Calculated properties

wurtzite AlN in P63mc, Hf on Al's site next to O on N's site, charge -1, Cs symmetry, atom: the defect's O, with 3 Al and 1 Hf as neighbours
functional: r2SCAN
ωE (stiffest axis, all other atoms clamped): 703 cm-1
Einstein wavenumber along the intermediate principal axis (all other atoms fixed): 580 cm-1
Einstein wavenumber along the softest principal axis (all other atoms fixed): 468 cm-1

4H-SiC, pair made of a substitutional Mg impurity at the Si site and a substitutional P impurity at the Si site, 4H polytype, charge +1, C1 symmetry, atom: the defect's P, with 4 C as neighbours
functional: HSE06 at r2SCAN's lattice
ωE (stiffest axis, all other atoms clamped): 569 cm-1

monoclinic ZrO2, pair made of a substitutional N impurity at the O site and a substitutional Ta impurity at the Zr site, charge -1, at a 4-fold site of O, C1 symmetry, atom: the defect's N, with 1 Ta, 3 Zr and 1 O as neighbours
functional: RPBE at r2SCAN's lattice
ωE (stiffest axis, all other atoms clamped): 631 cm-1

h-BN in P63/mmc, pair made of a N-on-B antisite and the B vacancy, at the measured lattice, charge +2, C2v symmetry, atom: the other of the defect's two N, with 1 N and 2 B as neighbours
functional: r2SCAN
remark: the defect's name may not fit its relaxed structure
ωE (stiffest axis, all other atoms clamped): 1033 cm-1
Einstein wavenumber along the intermediate principal axis (all other atoms fixed): 968 cm-1
Einstein wavenumber along the softest principal axis (all other atoms fixed): 420 cm-1

polar orthorhombic HfO2 in Pca21, pair made of a substitutional Zr impurity at the Hf site and a H interstitial defect, charge -1, C1 symmetry, atom: the defect's H, with 2 Hf, 1 Zr and 5 O as neighbours
functional: r2SCAN
ωE (stiffest axis, all other atoms clamped): 1557 cm-1
Einstein wavenumber along the intermediate principal axis (all other atoms fixed): 1326 cm-1
Einstein wavenumber along the softest principal axis (all other atoms fixed): 1063 cm-1

hexagonal La2O3 in P-3m1, pair made of a substitutional Si impurity at the La site and a H interstitial defect, charge -2, C1 symmetry, atom: the defect's Si, with 3 O and 1 La as neighbours
functional: r2SCAN
remark: the structure may be metastable in r2SCAN
ωE (stiffest axis, all other atoms clamped): 494 cm-1
Einstein wavenumber along the intermediate principal axis (all other atoms fixed): 468 cm-1
Einstein wavenumber along the softest principal axis (all other atoms fixed): 359 cm-1

hexagonal GaN, Be interstitial defect, charge +2, C3v symmetry, atom: the defect's Be, with 3 N and 6 Ga as neighbours
functional: r2SCAN
ωE (stiffest axis, all other atoms clamped): 726 cm-1
Einstein wavenumber along the intermediate principal axis (all other atoms fixed): 721 cm-1
Einstein wavenumber along the softest principal axis (all other atoms fixed): 495 cm-1

zinc-blende AlAs in F-43m, Te on As's site next to interstitial H, charge 0, C3v symmetry, atom: the defect's H, with 1 Al as neighbours
functional: r2SCAN
ωE (stiffest axis, all other atoms clamped): 1538 cm-1
Einstein wavenumber along the intermediate principal axis (all other atoms fixed): 727 cm-1
Einstein wavenumber along the softest principal axis (all other atoms fixed): 726 cm-1

molybdenite (MoS2) in P63/mmc, pair made of a substitutional N impurity at the S site and a substitutional P impurity at the S site, 2H polytype, at the measured lattice, charge 0, C3v symmetry, atom: the defect's N, with 3 Mo and 1 P as neighbours
functional: r2SCAN
remark: the structure may be metastable in r2SCAN
ωE (stiffest axis, all other atoms clamped): 631 cm-1
Einstein wavenumber along the intermediate principal axis (all other atoms fixed): 625 cm-1
Einstein wavenumber along the softest principal axis (all other atoms fixed): 476 cm-1

rutile GeO2, pair made of a substitutional Al impurity at the Ge site and a substitutional N impurity at the O site, charge +4, C1 symmetry, atom: the defect's Al, with 4 O as neighbours
functional: r2SCAN
remark: the defect has a further local mode, which wasn't calculated; further local modes may be missing
ωE (stiffest axis, all other atoms clamped): 657 cm-1
Einstein wavenumber along the intermediate principal axis (all other atoms fixed): 560 cm-1
Einstein wavenumber along the softest principal axis (all other atoms fixed): 392 cm-1

bixbyite In2O3 in Ia-3, substitutional Cl impurity at the O site, charge +1, C1 symmetry, atom: the defect's Cl, with 4 In and 4 O as neighbours
functional: HSE06 at r2SCAN's lattice
ωE (stiffest axis, all other atoms clamped): 373 cm-1

zincite (ZnO), pair made of a substitutional Si impurity at the Zn site and a substitutional Sn impurity at the Zn site, charge +2, Cs symmetry, atom: the defect's Si, with 4 O as neighbours
functional: r2SCAN
ωE (stiffest axis, all other atoms clamped): 644 cm-1
Einstein wavenumber along the intermediate principal axis (all other atoms fixed): 628 cm-1
Einstein wavenumber along the softest principal axis (all other atoms fixed): 598 cm-1